When a fluorine substitutional on oxygen adjacent to the hydrogen interstitial in cubic scandia (charge -1, C1 symmetry, local vibrational mode: the highest of 3) is calculated with r²SCAN, the kinetic energy distribution (KED) fraction for the H atom in the defect is 0.98 and the angle between ⟨111⟩ and the displacement of the defect H atom is 13 degrees.

We ran harmonic transition-state theory on RPBE//rev-vdW-DF2 on the reaction Si3H8* + Cl* → SiH3SiH2SiH2* + HCl* on Si-terminated NiSi2(111) precovered with 8.7 Cl per nm² (1.15 nm² cell) (remark: the surface itself rearranges; the layer rearranges into a higher form than its reference, and a lower one may exist; the barrier may be too high, as the path starts above the reactants' lowest state; only an estimate, as no saddle converged) and found that its log10(k$_f$/s⁻¹) at 200 °C, per site at unit coverages is -22.4, its log10(k$_f$/s⁻¹) at 300 °C, per site at unit coverages is -16.4, its log10(k$_f$/s⁻¹) at 400 °C, per site at unit coverages is -12.2 and its log10 of the reverse reaction rate per site in s⁻¹ at unit coverages and 300 °C is -9.4.

We ran ωB97M-V/SMD//B3LYP-D4 on the aqueous cleavage of the Si-O bond of SiF3-OSiH3 (a cluster model of SiO2) by H3PO4 (6 further explicit waters, etchant at 1 mol/L, associative path) (remark: this method missed its lab check) and found that its Gibbs free energy barrier at 25 °C (largest rise from the reactants or any preceding minimum) is 42.6 kJ mol⁻¹ and its common logarithm of the transition-state theory (TST) rate per bond per second in 1 molar etchant at 25 °C is 5.3.

We ran HISS on the C interstitial near the SiO$_2$/4H-SiC(11$\bar{2}$0) interface (d = 0.7 Å into a-SiO$_2$ (interface 2), coordination 1 C + 1 O for charge +2 and 1 O + 2 Si for charge -2) (remark: one site in one model; one charge is only metastable; includes a wider rearrangement of the stack; the defect moves or rebonds away from this site; its depth differs with its charge; the same calculation in HSE06 missed its lab check) and found that its defect level (-1/-2) above E$_V$ of 4H-SiC is 5.45 eV.

We ran HSE06-D3(BJ)//r²SCAN+rVV10 on the etch step (*O)SiF3 + HF(g) + MeOH(g) → *OH + CH3OH(g) + SiF4(g) (HF breaking the last Si-O back bond, with MeOH as the proton's relay; once the site has reacted with 2 HF) on amorphous SiO2 with 4.1 OH per nm² (at the Si that starts bonded to F at 1.56, F at 1.57, F at 1.57 and O at 1.60 Å, whose 1.60 Å bond breaks, 1.45 nm² cell) (remark: one patch of a glass that a learned potential made; one site of one small amorphous model; the surface is metastable, as it has a lower form) and found that its computed thin-slab bandgap (before the etch step, surface states included) is 7.52 eV, its highest occupied level of the slab relative to the vacuum level before reaction is -9.15 eV, its slab conduction band minimum (CBM) including surface states, relative to vacuum, before reaction is -1.62 eV, its computed electronic band gap of the thin slab model at the end of the step, including surface states, with any evolved gas removed is 7.14 eV, its highest occupied orbital energy ε$_{HOMO}$ of the slab relative to E$_{vac}$ (post-step, any volatile product removed) is -8.69 eV and its vacuum-referenced energy of the slab's lowest unoccupied state after reaction and desorption of any volatile product is -1.54 eV.

When a Ga atom (bonded to 4 O; 3.55 Å from the defect) at interstitial H (charge -1; as a hydroxyl; nearest metals Ga at 2.4 Å, Zn at 2.6 Å, In at 3.0 Å, Ga at 3.1 Å and Ga at 3.5 Å) in a-In–Ga–Zn–O with cation ratio In:Ga:Zn = 1:2:1 is calculated with r²SCAN (remark: such values missed their lab check; a learned potential made the glass; it may ionize in a larger cell; metals trap two of the electrons, and in HSE06 such forms are almost never as stable as charge +1; the sign means little, as η is near 1), the nuclear quadrupole coupling constant C_Q of ⁷¹Ga is 11.7 MHz and the asymmetry parameter of the nuclear quadrupole interaction is 0.90.

We ran r²SCAN on Hf in solid solution in hexagonal molybdenum monocarbide (MoC) (No. 187) (chemical potentials bounded by the elemental phases or spontaneous vacancy formation, competing compounds not considered) (remark: this method missed its lab check) and found that its activation energy for Mo-vacancy-mediated diffusion at equilibrium under Mo-rich conditions, referenced to the most stable site is 8.54 eV and its activation energy for Mo-vacancy-mediated diffusion at equilibrium under C-rich conditions, referenced to the most stable site is 8.11 eV.

We ran r²SCAN-D4/SMD//B3LYP-D4 on HCl-mediated In–O bond scission in the In$_2$O$_3$ model cluster InCl$_2$(H$_2$O)-OIn(OH)$_2$(H$_2$O) in water (3 additional explicit water molecules, 1 M preassociated etchant, incoming ligand binds to the metal first) (remark: this method missed its lab check; includes the metal's uptake of water; the metal may hold too few waters; forms with a further bridge, which can be much lower, were left out) and found that its G(reactant complex) − G(separated reactants) at 25 °C is -78.6 kJ mol⁻¹, its free energy of the In–Cl bond-forming transition state TS1 relative to the isolated reactants at 25 °C is -72.3 kJ mol⁻¹, its free energy at 25 °C of the intermediate with the bond unbroken and a new non-aqua ligand on the metal centre, relative to the isolated reactants is -103.8 kJ mol⁻¹, its ΔG‡(TS2) with respect to the separated reactants for In–O bond scission at 25 °C is -66.3 kJ mol⁻¹ and its ΔG(separated reactants → product complex) at 25 °C is -71.0 kJ mol⁻¹.